First-principles data

| Formula | Case | Theory | Remark | Result |
|---|---|---|---|---|
| amorphous InGaZnO$_4$ cooled from the melt at 270 K/ps | O atom (bonded to 1 In, 1 Ga and 1 Zn; 3.41 Å from the defect) at an O vacancy (charge 0; the missing O was bonded to 1 In, 1 Ga and 1 Zn; nearest metals Ga at 1.6 Å, In at 2.4 Å, Zn at 2.5 Å, Zn at 2.8 Å and In at 3.0 Å) | DFT (r2SCAN) | not checked against measurements; a learned potential made the glass; it may ionize in a larger cell; with the core hole its sign may differ | initial-state O 1s binding-energy shift (relative to its element's mean in the defect-free film) 0.20 eV; initial-state O 1s binding-energy shift (relative to the same atom without the defect) 0.16 eV |
| (0001)-oriented β-Si$_3$N$_4$ with 6.0 NH$_2$ and 6.0 NH surface species per nm² | band of the N-H stretch of weakly hydrogen-bonded NH bonded to two Si (2 modes per cell) at the reacting site before the step Mo(CO)6 → Mo(CO)5* + CO, cell area 1.5 nm² | DFT-PBEsol | not checked against measurements; rough, from few k-points | infrared intensity (per cell, summed over both in-plane directions) 870 km/mol |
| reaction Mo((CH3)3CN)2(N(CH3)2)2* → Mo((CH3)3CN)(N(CH3)2)2* + (CH3)3CN* on Mo(321) | - | harmonic transition-state theory on RPBE//rev-vdW-DF2 | no saddle was found on the path | log10 of the forward rate constant in s⁻¹ (200 °C) 6.0; log10 of the forward rate constant in s⁻¹ (300 °C) 7.1; log10 of the forward rate constant in s⁻¹ (400 °C) 7.9; log10 of the backward rate constant in s⁻¹ (300 °C, per site at unit coverages) -12.9; log10 of the reaction probability per collision from the gas (300 °C) -9.1 |
| gaseous tetramethoxotitanium (Ti(OMe)4) | C atom (bonded to 3 H and O; one of 4 alike), gas phase, single molecule | RPBE ΔSCF on r2SCAN+rVV10 geometries | - | core-level C 1s binding energy (from the vacuum level, calibrated to one measured line) 291.83 eV; core-level C 1s binding-energy shift (relative to C bonded to 4 H in gaseous CH4) 0.99 eV |